{"compound": "orthorhombic Co2 Ni2 Si5 Ti3", "space_group": "Pmm2, No. 25", "method": "MACE-MPA-0 (machine-learned potential)", "lowest optical phonon at the zone centre (negative if imaginary) [cm⁻¹]": 78.48}
{"compound": "trigonal F6 Rb2 Zr1", "space_group": "P-3m1, No. 164", "method": "DFT-PBE", "lowest optical phonon at the zone centre (negative if imaginary) [cm⁻¹]": -27.28, "mean electronic relative permittivity": 2.152, "long-wavelength refractive index (mean over directions)": 1.467, "birefringence (extraordinary less ordinary index)": -0.016}
{"compound": "tetragonal Ge1 Sb2 Se4", "space_group": "I-4m2, No. 119", "method": "DFT-PBE", "lowest optical phonon at the zone centre (negative if imaginary) [cm⁻¹]": -136.3}
{"compound": "orthorhombic ordered AlP0.75As0.25", "space_group": "Amm2, No. 38", "system": "+1.2% uniaxial strain along [010]", "method": "DFT-r2SCAN", "lowest optical phonon at the zone centre (negative if imaginary) [cm⁻¹]": 94.65, "mean electronic relative permittivity": 7.549, "long-wavelength refractive index (mean over directions)": 2.748}
{"compound": "orthorhombic ordered Hf0.25Ti0.25Zr0.5O2", "space_group": "Immm, No. 71", "system": "on the lattice of HfTiGe2O8", "method": "PET-OMAD-S (machine-learned potential)", "lowest optical phonon at the zone centre (negative if imaginary) [cm⁻¹]": -185.0}
{"compound": "tetragonal C2 Hf1 Nb1", "space_group": "P4/mmm, No. 123", "system": "+1.6% biaxial strain in the (100) plane, other dimensions held", "method": "DFT-PBE", "lowest optical phonon at the zone centre (negative if imaginary) [cm⁻¹]": 174.2}
{"compound": "rhombohedral Au1 Ga1 Os2 Zn4", "space_group": "R-3m, No. 166", "method": "PET-OMAD-S (machine-learned potential)", "lowest optical phonon at the zone centre (negative if imaginary) [cm⁻¹]": 47.51}
{"compound": "tetragonal ordered AlP0.5As0.5", "space_group": "P-4m2, No. 115", "method": "DFT-r2SCAN", "lowest optical phonon at the zone centre (negative if imaginary) [cm⁻¹]": 94.40}
{"compound": "MgAgAs-type TiPtGe", "system": "-1% biaxial strain in the (111) plane", "method": "DFT-PBE", "lowest optical phonon at the zone centre (negative if imaginary) [cm⁻¹]": 193.4}
{"compound": "rhombohedral N6 Nb5 Ti1", "space_group": "R32, No. 155", "method": "PET-MAD-S 1.6 (machine-learned potential)", "lowest optical phonon at the zone centre (negative if imaginary) [cm⁻¹]": 186.7}
{"compound": "orthorhombic Ga2 Nb1 Ti1", "space_group": "Pmmm, No. 47", "system": "-2.25% biaxial strain in the (001) plane", "method": "SevenNet-l3i5 (machine-learned potential)", "lowest optical phonon at the zone centre (negative if imaginary) [cm⁻¹]": 76.40}
{"compound": "monoclinic Hg1 Mg2 S2 Se1", "space_group": "Cm, No. 8", "system": "on the lattice of Cd2HgS2Se", "method": "DFT (LDA)", "lowest optical phonon at the zone centre (negative if imaginary) [cm⁻¹]": 45.20}
{"compound": "monoclinic Ag2CO3", "method": "DFT-r2SCAN", "lowest optical phonon at the zone centre (negative if imaginary) [cm⁻¹]": 16.62}
{"compound": "PbSi3C4", "space_group": "Pmm2", "method": "PET-MAD-S 1.6 (machine-learned potential)", "lowest optical phonon at the zone centre (negative if imaginary) [cm⁻¹]": 132.4}
{"compound": "Ir2Si", "space_group": "P63/mmc", "system": "at 10 GPa", "method": "MACE-MPA-0 (machine-learned potential)", "lowest optical phonon at the zone centre (negative if imaginary) [cm⁻¹]": -177.7}
{"compound": "monoclinic Ge6 Si5 Sn1", "space_group": "C2, No. 5", "system": "+2% biaxial strain in the (010) plane, other dimensions held", "method": "PET-MAD-S 1.6 (machine-learned potential)", "lowest optical phonon at the zone centre (negative if imaginary) [cm⁻¹]": 82.22}
{"compound": "tetragonal Al1 La6 Sb1", "space_group": "P4/mmm, No. 123", "method": "PET-OMat-S (machine-learned potential)", "lowest optical phonon at the zone centre (negative if imaginary) [cm⁻¹]": 37.90}
{"compound": "monoclinic ordered Cs0.5Na0.5HO", "space_group": "Pm, No. 6", "method": "SevenNet-l3i5+D3(BJ) (machine-learned potential)", "lowest optical phonon at the zone centre (negative if imaginary) [cm⁻¹]": -220.4}
{"compound": "orthorhombic Ge1 O8 Pb1 Si1 Sn1", "space_group": "Imm2, No. 44", "method": "DFT-PBEsol", "lowest optical phonon at the zone centre (negative if imaginary) [cm⁻¹]": 65.76}
{"compound": "β-GaSe", "space_group": "P6_3/mmc, No. 194", "system": "+2.4% biaxial strain in the (0001) plane, other dimensions held", "method": "PET-MAD-S 1.6+D3(BJ) (machine-learned potential)", "lowest optical phonon at the zone centre (negative if imaginary) [cm⁻¹]": 17.46}
{"compound": "trigonal C3 Ge3 Si5 Zr1", "space_group": "P3m1, No. 156", "method": "PET-OMAD-S (machine-learned potential)", "lowest optical phonon at the zone centre (negative if imaginary) [cm⁻¹]": -33.34}
{"compound": "tetragonal C1 Ge2 Si1", "space_group": "P-4m2, No. 115", "method": "PET-MAD-S 1.6 (machine-learned potential)", "lowest optical phonon at the zone centre (negative if imaginary) [cm⁻¹]": 144.6}
{"compound": "BaIn2", "space_group": "P4/nmm", "system": "-4.5% uniaxial strain along [110]", "method": "PET-OMAD-S (machine-learned potential)", "lowest optical phonon at the zone centre (negative if imaginary) [cm⁻¹]": 42.80}
{"compound": "triclinic Ga1 Ge1 O7 Sc1 Si1", "space_group": "P1, No. 1", "method": "DFT-r2SCAN", "lowest optical phonon at the zone centre (negative if imaginary) [cm⁻¹]": 124.3, "mean electronic relative permittivity": 3.445, "long-wavelength refractive index (mean over directions)": 1.856}
{"compound": "Heusler LaCu2In", "system": "-3% uniaxial strain along [111]", "method": "PET-OMat-S (machine-learned potential)", "lowest optical phonon at the zone centre (negative if imaginary) [cm⁻¹]": 72.97}
{"compound": "HfZrO4", "space_group": "I-4m2", "method": "DFT-PBE", "lowest optical phonon at the zone centre (negative if imaginary) [cm⁻¹]": 127.2, "mean electronic relative permittivity": 4.258, "long-wavelength refractive index (mean over directions)": 2.063, "birefringence (extraordinary less ordinary index)": -0.034}
{"compound": "trigonal Co1 Pt1 Ru1 Si6", "space_group": "P3m1, No. 156", "method": "PET-OMat-S (machine-learned potential)", "lowest optical phonon at the zone centre (negative if imaginary) [cm⁻¹]": 62.12}
{"compound": "InGaTe2", "space_group": "I4/mcm", "system": "+3.6% biaxial strain in the (001) plane", "method": "DFT-PBEsol", "lowest optical phonon at the zone centre (negative if imaginary) [cm⁻¹]": -30.96}
{"compound": "cubic Al2 Co1 Cu1", "space_group": "Fm-3m, No. 225", "method": "DFT-PBEsol", "lowest optical phonon at the zone centre (negative if imaginary) [cm⁻¹]": 159.7}
{"compound": "tetragonal Ag2 Si2 Sr1", "space_group": "I4/mmm, No. 139", "method": "DFT-PBEsol", "lowest optical phonon at the zone centre (negative if imaginary) [cm⁻¹]": 91.25}
{"compound": "hexagonal Cs3 Cu1 S1", "space_group": "P6_3/mmc, No. 194", "method": "DFT-PBEsol", "lowest optical phonon at the zone centre (negative if imaginary) [cm⁻¹]": -39.84}
{"compound": "wurtzite InN", "space_group": "P6_3mc, No. 186", "method": "DFT-PBEsol", "lowest optical phonon at the zone centre (negative if imaginary) [cm⁻¹]": 83.93}